Simulation summary

tetragonal TaFePt₆ (P4/mmm, tetragonal) / phonons alone in PBEsol, with the spins held in order, at 300 K / phonon-limited resistivity at 300 K 20.11 μΩ cm / phonon-limited mean free path of electrons at 300 K 10.9 nm
cubic La₃Cu₃Bi₄ (I4̄3d, cubic) / HSE06 / net moment 0.0 μB per atom
rhombohedral holmium oxyfluoride (R3̄m, rhombohedral), (0001) face / r²SCAN / surface energy 0.6 J/m²
pyrochlore lutetium stannate / r²SCAN / density 8.47 g/cm³ / energy above competing phases -27 meV/atom / cohesive energy 5.94 eV/atom
Hf3SnO8 (P-1) / HSE06 / calculated least direct gap 5.31 eV / density 9.34 g/cm³ / energy above competing phases 43 meV/atom
tetragonal RbMg₄P₃ (P4/mmm, tetragonal) / Boltzmann equation in r2SCAN+rVV10 / share of the lattice thermal conductivity that is tunnelling between modes at 300 K by the Boltzmann equation in r2SCAN 3.89 % / ratio of the best direction's lattice thermal conductivity to the worst's at 300 K by the Boltzmann equation in r2SCAN 4.54 / lattice thermal conductivity in its worst direction at 300 K by the Boltzmann equation in r2SCAN 0.91 W/(m K) / mean width of the phonons, as a share of their frequency, at 300 K by the Boltzmann equation in r2SCAN 1.93 % / mean lattice thermal conductivity at 300 K by the Boltzmann equation in r2SCAN 3.05 W/(m K)
orthorhombic HfTaRe (Imma, orthorhombic) / r²SCAN / ratio of the second-greatest to the greatest of the three principal plasma energies 0.89 / share of sunlight that a flat surface absorbs 41 % / transmittance of daylight through a film 200 nm thick 0.00 % / plasmonic quality −ε1/ε2 at 555 nm 0.00 / reflectance at 555 nm 60 % / contrast of the reflectance between polarisations at 555 nm 5 points
orthorhombic Rb₂As₃ (Fmmm, orthorhombic) / r2SCAN+rVV10 / bulk modulus 16 GPa
tetragonal CdIn₂GeN₄ (I4̄2m, tetragonal) / AMSET without the carriers' screening of phonons (r2SCAN's bands fitted to HSE06's, with spin-orbit coupling) / share of polar phonons in the pure crystal's scattering of holes at 300 K 82 % / ratio of the best axis's peak power factor with holes at 300 K by AMSET to the worst axis's at that doping 1.4 / peak power factor with holes at 300 K by AMSET along the best axis 20.1 μW/(cm K²) / conductivity with 10¹⁹ holes per cm³ at 300 K by AMSET 54 S/cm / mobility with 10¹⁹ holes per cm³ at 300 K by AMSET 34 cm²/(V s)
hexagonal AgZn₅ (P6̄2m, hexagonal) / r2SCAN+rVV10 / density 8.42 g/cm³ / energy above competing phases -9 meV/atom / cohesive energy 1.97 eV/atom / states at Fermi level 0.14 per eV per atom
zinc-blende cadmium sulfide / AMSET without the carriers' screening of phonons (r2SCAN's bands fitted to HSE06's, with spin-orbit coupling) / share of polar phonons in the pure crystal's scattering of holes at 600 K 93 % / ratio of the best axis's peak power factor with holes at 600 K by AMSET to the worst axis's at that doping 1.0 / peak power factor with holes at 600 K by AMSET along the best axis 15.3 μW/(cm K²) / conductivity with 10¹⁹ holes per cm³ at 600 K by AMSET 10 S/cm / mobility with 10¹⁹ holes per cm³ at 600 K by AMSET 6 cm²/(V s)
rhombohedral Na₉ScMo₆O₂₄ (R3̄, rhombohedral), (022̄1) face / r²SCAN / surface energy 0.4 J/m²